Computed values

the gas-phase oxidative addition Ru(cod)(CO)2 + H2O → RuH(cod)(OH)(CO)2, cod: 1,5-cyclooctadiene by ωB97X-D3(BJ) -> q_Hirshfeld(Ru) in the product 0.32 e
a single In adatom on bare TaC(100) by RPBE (remark: the same calculation in r2SCAN+rVV10 missed its lab check on barriers) -> E_a for hopping along the fast-diffusion direction 0.156 eV
monoclinic ZrO2 (P21/c), Ta on Zr's site, net spin 0 μB at charge +1 and 1 μB at charge 0 by HSE06 + one-dimensional multiphonon theory (remark: from an extrapolated curve; near or past the s-wave limit, so it only shows fast capture; such values missed their lab check badly, and real capture can be far faster) -> direct nonradiative multiphonon electron capture cross section at T = 300 K, initial charge state +1 5e-13 cm², direct nonradiative multiphonon electron capture cross section at T = 150 K, initial charge state +1 1.1e-12 cm², direct nonradiative multiphonon electron capture cross section at T = 450 K, initial charge state +1 3e-13 cm², direct multiphonon electron capture coefficient at 300 K for the defect in charge state +1 3.3e-06 cm³/s, E_σ for electron capture near 300 K, initial charge state q = +1 -0.03 eV
F-doped silicon oxide (SiOF) with 7 at.% F (amorphous Si₃₆F₈O₆₈ model), reaction Si-F + H2S → Si-SH + HF of one molecule with one Si-F bond, mean over 3 typical bonds by rev-vdW-DF2 on r2SCAN+rVV10 geometries (remark: the same calculation in r2SCAN+rVV10 missed its lab check on reaction energies; the glass is a bond-switching model) -> energy of reaction (referenced to the free gas and pristine glass, with the byproduct desorbed to the gas phase, negative when favorable) 0.92 eV
O vacancy close to the o-HfO₂(100)/a-SiO₂ heterointerface, 4.5 Å into the orthorhombic HfO2 from interface 2, at a site bonded to 3 Hf by HSE06 hybrid DFT (remark: one site in one model) -> total spin magnetisation in charge state -1 1 μ_B, d_min(Hf–Hf) across the vacancy, q = -1 3.39 Å, largest atomic Hirshfeld spin population, on Hf, charge state -1 0.27 μ_B
reaction Mo(CH2CHCH2)Cp(CO)2* → Mo(CH2CHCH2)Cp(CO)* + CO* on Mo(110) precovered with 9.1 NH per nm², 1.75 nm² cell by harmonic transition-state theory on r2SCAN+rVV10//rev-vdW-DF2 (remark: the same calculation in rev-vdW-DF2 missed its lab check on clean surfaces' barriers; the layer has a lower arrangement that the search missed; may be too fast, as any rise to the separated fragments isn't counted) -> log10(k_1/s⁻¹), forward step, T = 200 °C 1.0, log10(k_1/s⁻¹), forward step, T = 300 °C 3.2, log10(k_1/s⁻¹), forward step, T = 400 °C 4.8, log10 of the reactive sticking coefficient at 300 °C, neglecting site blocking by the layer 0.0
In-Ga-Zn oxide (amorphous, 1:1:2 metal atomic ratio), O atom (bonded to 1 In, 1 Ga and 1 Zn; 3.80 Å from the defect) at interstitial H (charge +1; as a hydroxyl; nearest metals Zn at 2.4 Å, In at 2.6 Å, In at 2.7 Å, Zn at 2.9 Å and Zn at 3.0 Å) by r2SCAN meta-GGA (remark: such values missed their lab check; a learned potential made the glass) -> ¹⁷O quadrupolar coupling constant C_Q 3.37 MHz, quadrupolar asymmetry parameter η_Q 0.79
the reactant complex of the gas-phase reaction WCl5 + Si(OSiH3)3 → WCl4 + SiCl(OSiH3)3, triplet; second reactant: a molecular model of an E′ centre, which is a threefold Si with an unpaired electron; surface modeled: silica by ωB97X-D3(BJ) -> entropy difference ΔS vs. free reactants (298 K, 1 bar) -221.3 J/(mol K), W–O bond length (additional bond between the reactants) 2.25 Å, W-O MBO (additional reactant–reactant bond) 0.28, overall charge on the first reactant's atoms by Hirshfeld (stockholder) partitioning 0.01 e, total spin population on the atoms of the first reactant 0.99
NaCl (Fm-3m), in tension along [110], other stresses relaxed by DFT (PBEsol) (remark: past the first instability in r2SCAN) -> tensile Cauchy stress σ at a strain of 22.5% 4.90 GPa, tensile Cauchy stress σ at a strain of 25% 5.08 GPa, tensile Cauchy stress σ at a strain of 27.5% 5.18 GPa, tensile Cauchy stress σ at a strain of 30% 5.23 GPa, tensile Cauchy stress σ at a strain of 32.5% 5.23 GPa, tensile Cauchy stress σ at a strain of 35% 5.18 GPa
Mg+Nb co-substituted HfO₂ with the tetragonal P42/nmc structure (cation-site fractions: 6.25% Mg, 12.5% Nb), stress-free, one quasi-random Hf26Nb4Mg2O64 cell by DFT (PBEsol) (remark: not checked against measurements; the tetragonal cell is distorted, and is tetragonal only on average) -> computed bandgap energy (counting any defect levels) 2.95 eV
α-cristobalite SiO2(101) with 4.9 single silanols per nm², gain peak (mostly the O-H stretch of hydrogen-bonded OH bonded to Hf and Si) in the infrared difference spectrum (after less before, reacting groups only, field normal to the surface, 20 cm-1 line width) of the step O-HfCl3* + H2O2 → O-HfCl2(OOH)* + HCl (earlier: HfCl4 binds at O-H and loses Cl as HCl), 1.6 nm² cell by r2SCAN+rVV10 (remark: not checked against measurements; the product may have lower forms) -> IR intensity gain per cell, expressed as a single line of equal peak height 14 km/mol
amorphous In-Ga oxide (In:Ga = 1:1), O atom (bonded to 2 In and 1 Ga; 3.50 Å from the defect) at interstitial H (charge -1; as a hydroxyl; nearest metals Ga at 2.3 Å, In at 2.6 Å, In at 2.7 Å, Ga at 2.7 Å and Ga at 2.7 Å) by LAK on r2SCAN geometries (remark: such values missed their lab check; a learned potential made the glass; metals trap two of the electrons, and in HSE06 such forms are almost never as stable as charge +1; includes a lasting rearrangement of the glass) -> ¹⁷O quadrupolar coupling constant C_Q 4.61 MHz
hydroxylated bixbyite Y2O3(111), with 3.1 bridging OH per nm², C atom (in C6H6N; bonded to H and 2 C; C-C 1.38 to 1.40 Å; one of 2 alike) of the adsorbed product of the step OH* + aniline → NHPh* + H2O, coverage 0.52 per nm² by r2SCAN ΔSCF on r2SCAN+rVV10 geometries (remark: not checked against measurements; the product may have lower forms) -> core-level C 1s binding-energy shift (relative to C bonded to H and 2 C in gaseous aniline, C-C 1.39 to 1.40 Å) -0.91 eV, initial-state part of the C 1s shift (relative to C bonded to H and 2 C in gaseous aniline, C-C 1.39 to 1.40 Å) 0.21 eV, final-state (screening) part of the C 1s shift (relative to C bonded to H and 2 C in gaseous aniline, C-C 1.39 to 1.40 Å) -1.12 eV
amorphous indium zinc oxide with an atomic In:Zn ratio of 1:3, O atom (bonded to 4 Zn; 2.97 Å from the defect) at an O vacancy with one H 2.2 Å away (charge -1; as H on metal; the missing O was bonded to 1 In and 3 Zn; the metals nearest to the vacant site are Zn at 1.6 Å, In at 1.9 Å, Zn at 2.1 Å, Zn at 2.2 Å and Zn at 3.2 Å) by LAK on r2SCAN geometries (remark: such values missed their lab check; a learned potential made the glass; the structure isn't a minimum in HSE06; it may ionize in a larger cell; metals trap two of the electrons, and in HSE06 such forms are almost never as stable as charge +1; the sign means little, as η is near 1) -> ¹⁷O quadrupolar coupling constant C_Q 1.71 MHz
EtSH adsorbed on GaAs(100)-(2×2), ending in As dimers with one H each, coverage 0.78 per nm², intact by HSE06-D3//r2SCAN+rVV10 (remark: not checked against measurements) -> adsorption energy (negative if bound) -0.57 eV
product adduct in the gas-phase ligand-exchange reaction of MoOF₄ with Zn(C₂H₅)₂ to give MoO(C₂H₅)F₃ and Zn(C₂H₅)F, singlet by PW6B95-D3(BJ)//ωB97X-D3(BJ) (remark: not checked against measurements) -> enthalpy minus the summed enthalpies of the isolated reactants, all at 298 K -114.9 kJ/mol